ZrTa4B10 in P6/mmm / r2SCAN meta-GGA / net moment 0.00 μB/atom
Si(111) terminated with 2/3 ML SH and 1/3 ML SiH3 / VASP (PBE) / grafting energy -0.147 eV per site
Sc3SnN in Pm-3m, (110) surface / r2SCAN meta-GGA / work function 2.82 eV
ZnTe with P impurities at 10^18 cm⁻³, grown at 600 °C under conditions corresponding to 0 on a scale from anion-poor (0) to anion-rich (1) / VASP (PBEsol with hybrid band edges) / log10 of the holes per cm³ 17.86 / acceptor level 0.0447 eV / log10 of the solubility per cm³ 18.45 / supersaturation -0.151 eV
PdPtCu in C2/m, (001) surface / RPBE / adsorption energy of O by RPBE 1.15 eV / adsorption energy of OH by RPBE 0.34 eV / adsorption energy of O less that of OH by RPBE 0.81 eV
ZnBe2S3 in Imm2 / r2SCAN meta-GGA / net moment 0.00 μB/atom
Sb solute in Ag under −1.5 GPa at T = 400 °C / DFT (PBEsol) (remark: positive pressure is hydrostatic tension) / solute's relaxation volume 6.74 Å³ / attempt frequency 2.10 THz
CAN-type SiO2 at 445 K and 3 bar, 10% SF6 in N2 / our DFT code (rVV10) / selectivity 1450
YAg3Cl6 in R-3 / r²SCAN+rVV10 / energy of formation -1.46 eV/atom
Ba2CuO2I in Pmmn, element: Cu / r²SCAN, initial state alone / mean initial-state estimate of the Cu 2p3/2 binding energy 931.14 eV / range of the initial-state estimates of Cu 2p3/2 over the sites 0.00 eV
NaMgAlF6 in Imma, metal: Na / r2SCAN meta-GGA / reduction limit against Na 1.06 V / capacity for Na of the first step of reduction 85 mAh/g / oxidation limit against Na 6.22 V / capacity for Na of the first step of oxidation 142 mAh/g
4-coordinated vacancy neighboring one dopant atom in La-doped polar HfO2 for Δμ(O) = −2.6 eV / VASP (HSE06 single points, Freysoldt) (remark: Fermi level 2 eV below the conduction edge) / formation energy 3.52 eV
10-nm-thick Ga28In8N36 containing Li–O pairs / VASP (HSE06 on PBE+U geometries) / level above the valence edge 0.7853 eV / log10 of the SRH lifetime -5.94 s
LaRh2Ge2 in I4/mmm / r2SCAN meta-GGA / energy of formation -0.97 eV/atom
ScAg4(310) slab in I4/m / r²SCAN+rVV10 / work function 4.14 eV
Si–O–Si(O) dimer capped with bromine on the left and fluorine on the right / DFT (PBE) / strain and crowding energy 0.65 eV per dimer